Calculated properties

V4Al5 (C2/m), (40-3) surface; r²SCAN; work function 4.35 eV
orthorhombic AgMnO4V (Pnma, No. 62); r2SCAN+U; bulk modulus 104 GPa
orthorhombic AsMg2N3 (Cmc21, No. 36); a search for surface states (r2SCAN) (remark: may differ on a face or cut of like energy); theoretical reach of empty surface states into the gap 0.43 eV; theoretical reach of filled surface states into the gap 0.04 eV; theoretical part of the gap that surface states fill 0.47 eV
trigonal Ca7O48SnTe8Ti8 (P312, No. 149); r2SCANh; volume 12.8 Å³ per atom